First-principles data

SnPbSi [P-3m1] by HSE06 hybrid DFT => calculated energy band gap 0.00 eV